Cs₂BaZnBi₂ in Pmc2₁; r²SCAN+rVV10; density of states at the Fermi level with spin-orbit coupling 0.04 per eV per atom
CaLaCo4Si2 in P-6m2; r²SCAN; shear modulus of elasticity 38.4 GPa; modulus of elasticity in tension 101 GPa; Poisson's ratio 0.32; ρ 5.34 g/cm³; hydrostatic bulk modulus 86.4 GPa; universal elastic anisotropy (A_U) 4.5
Ag₂(SO₄)F in C2; r²SCAN+rVV10; intraband plasma frequency 2.02 eV; Fermi velocity v_F (rms) 1.72 ×10⁵ m/s; ρλ 23.0 ×10⁻¹⁶ Ω m²; smallest principal plasma frequency 0.66 eV; maximum plasma frequency 2.89 eV; ρλ along the most favorable axis 11.9 ×10⁻¹⁶ Ω m²
CsFeUSe3 in Cmcm; r²SCAN+rVV10; electron occupation of the 5p subshell per cesium atom 6.0; barycentre of the filled part of the Cs 5p band referenced to the Fermi energy -9.32 eV; electron occupation of the 3d subshell per iron atom 6.5; barycentre of the filled part of the Fe 3d band referenced to the Fermi energy -2.87 eV; electron occupation of the 6d subshell per uranium atom 2.5; electron occupation of the 5f subshell per uranium atom 3.0
NpHS in P6̄m2; r²SCAN; magnitude of e²qQ/h at the S site 2.51 MHz; highest S NQR frequency 1.26 MHz
La₃Mg₃Co₂ in C2/m; r²SCAN; electron occupation of the 5d subshell per lanthanum atom 2.7; barycentre of the filled part of the La 5d band referenced to the Fermi energy -1.58 eV; electron occupation of the 4f subshell per lanthanum atom 0.2; barycentre of the filled part of the La 4f band referenced to the Fermi energy -1.29 eV; electron occupation of the 3d subshell per cobalt atom 7.9; barycentre of the filled part of the Co 3d band referenced to the Fermi energy -1.84 eV
CoGaAsO in P4/nmm; r²SCAN; principal component of the electric field gradient at the cobalt site 0.67 ×10²¹ V/m²; quadrupole asymmetry parameter for cobalt 0.00; magnitude of e²qQ/h at the Co site 6.82 MHz; highest Co NQR frequency 1.46 MHz; principal component of the electric field gradient at the gallium site 1.77 ×10²¹ V/m²; quadrupole asymmetry parameter for gallium 0.00
LaRhGa₂Si in Imm2; r²SCAN; principal component of the electric field gradient at the lanthanum site 1.08 ×10²¹ V/m²; quadrupole asymmetry parameter for lanthanum 0.21; magnitude of e²qQ/h at the La site 5.36 MHz; highest La NQR frequency 1.14 MHz; principal component of the electric field gradient at the rhodium site -3.30 ×10²¹ V/m²; quadrupole asymmetry parameter for rhodium 0.61